HSE06@PBE gives W₃MoO₁₂ [I4mm] (under 4 GPa pressure) a computed band-gap energy of 2.00 eV.